| Formula | Space group | Case | Functional | Remark | Surface energy [J/m2] |
|---|---|---|---|---|---|
| Sr$_2$CuCrO$_3$S | P4/nmm | (100) surface plane, 5.8-Å-thick slab | hybrid DFT (HSE06) | - | 0.95 |
| CaPtPdIn | F$\bar{4}$3m | (110) surface plane, 7.1-Å-thick slab | r2SCAN-L | doubtful: it includes the strain energy of another functional's geometry | 0.72 |
| CoO | P6$_3$mc | (10$\bar{1}$0) surface plane, 11.7-Å-thick slab | DFT (PBEsol) | not the ground state; doubtful | 0.19 |
| Bi$_2$SbTe | R$\bar{3}$m | (11$\bar{2}$0) surface plane, 13.8-Å-thick slab | hybrid DFT (HSE06) | doubtful: it includes the strain energy of another functional's geometry | 0.16 |